crystal & case & functional & remark & length of the S-H bond, charge 0 [angstrom] & harmonic ν(S-H) at charge state 0 [cm^-1] & S-H stretching-mode wavenumber including anharmonicity, charge state 0 [cm^-1] & harmonic S–deuterium stretch wavenumber, q = 0 [cm^-1] & anharmonic fundamental S–²H stretch wavenumber, charge state 0 [cm^-1] \\
\hline
Si dangling bond (backed by two C and one N) with added SH near the interface of nitrided SiO2 on 4H-SiC(11-20) & depth 0.7 Å in 4H-SiC, interface 2 & r2SCAN & one site in one model; this method missed its lab check & 1.348 & 2566 & 2423 & 1842 & 1769 \\